Computed values

[r2SCAN+rVV10//rev-vdW-DF2] c-[C(CH2CH3)CHCH(O)CHCH]* + O* → c-[C(CHCH3)CHCH(O)CHCH]* + OH* on Ru(10-11) (remark: the same calculation in rev-vdW-DF2 missed its lab check): activation barrier from the separately adsorbed reactants = 1.26 eV
[r2SCAN+rVV10//rev-vdW-DF2] surface reaction MoO2Cl2(ads) + Zn(ads) → MoO2Cl(ads) + ZnCl(ads) on Mo(110) bearing 14.3 preadsorbed Zn per nm², 1.12 nm² cell (remark: the same calculation in rev-vdW-DF2 missed its lab check on clean surfaces' barriers; the barrier may be too low, as DFT didn't follow the whole path; DFT didn't follow the whole path; the top lies below the separated reactants or products): activation barrier from the separately adsorbed reactants = -0.14 eV